First-principles data

- the Σ17 (223)[1-10] symmetric tilt grain boundary in fcc Ir: PBEsol + Landauer transport (remark: the same calculation in r2SCAN missed its lab check) RA product 0.519 fΩ m², ⟨R⟩, average electron reflection probability 50.5 %, G/A (Landauer) 0.9724 ×10¹⁵ S/m²
- the Σ77 (645)[11-2] symmetric tilt grain boundary in bcc W: PBEsol+SOC + Landauer transport (remark: the same calculation in r2SCAN missed its lab check) RA product 1.46 fΩ m², ⟨R⟩, average electron reflection probability 53.4 %, G/A (Landauer) 0.3669 ×10¹⁵ S/m²
- bcc Mo Σ3[1-10](441)/(225) ATGB: LAK + Landauer transport (remark: the same calculation in r2SCAN missed its lab check) RA product 0.932 fΩ m², 1 − T̄ for electrons incident from the (441) grain (T̄ = mean transmission probability) 50.9 %, 1 − T̄ for electrons incident from the (225) grain (T̄ = mean transmission probability) 52.5 %, G/A (Landauer) 0.5546 ×10¹⁵ S/m²
- the Σ5 (110)/(7-10)[001] asymmetric tilt grain boundary in fcc Cu: r2SCAN + Landauer transport (remark: this method missed its lab check) RA product 0.210 fΩ m², 1 − T̄ for electrons incident from the (110) grain (T̄ = mean transmission probability) 21.2 %, 1 − T̄ for electrons incident from the (7-10) grain (T̄ = mean transmission probability) 17.6 %, G/A (Landauer) 0.9241 ×10¹⁵ S/m²
- Σ37 (750)[001] symmetric tilt grain boundary in bcc Ta: r2SCAN + Landauer transport (remark: this method missed its lab check) RA product 0.541 fΩ m², ⟨R⟩, average electron reflection probability 48.3 %, G/A (Landauer) 0.8931 ×10¹⁵ S/m²